First-principles data

With r2SCAN meta-GGA, we obtain for Ga5N2P2As (Cm) a density of states within about 0.4 eV of the Fermi energy of 0.051 states/eV per atom. With DFT-LDA, we obtain for an isolated sheet of tetragonal PbZrS₂F₂ (P4mm, tetragonal) (thickness 1 layer) (remark: doubtful) an E_vac − E_VBM of 7.21 eV. With r2SCAN meta-GGA, we obtain for the (110) surface of W (Im-3m) (8.9 Å film) (remark: doubtful: it includes the strain energy of another functional's geometry) a specific surface energy of 3.55 J/m². In experiments on W (Im-3m), the mean surface energy is 2.8 J/m² (solid-vapor surface). Calculations on ReMn5Pt2 (P4/mmm) with r2SCAN meta-GGA yield a density of states within about 0.4 eV of the Fermi energy of 0.750 states/eV per atom, a spin polarization near EF of -13.92 % and a largest local magnetic moment (spin contribution) of 3.783 Bohr magnetons. With GGA-PBEsol, we obtain for orthorhombic lead(II) sulfite (Pnma, orthorhombic) a calculated energy gap of 3.77 eV. With GGA-PBE, we obtain for the (110) surface of α-WB (I41/amd) (4.4 Å film) an E_vac − EF of 4.65 eV. With GGA-PBEsol, we obtain for a (100)-oriented surface of tetragonal RhCuAl₄ (I422, tetragonal) (12.0 Å thick film) a density of states within about 0.2 eV of the Fermi energy of 0.432 states/eV per atom. Calculations on an isolated sheet of Zr₄SeS₇ with GGA-PBEsol yield an E_vac − E_VBM of 6.32 eV.